DFT results

r2SCAN meta-GGA gives a tellurium-on-selenium substitution in trigonal ordered Bi₂Se₀.₅S₀.₅ (P3̄m1, no. 164) (1/6 substitution) a substitution energy of 0.28 eV.

r2SCAN meta-GGA predicts that a zinc-on-gallium substitution in tetragonal Ga₂ZrMg (P4/mmm, no. 123) (1/16 substitution) has a substitution energy of 0.16 eV.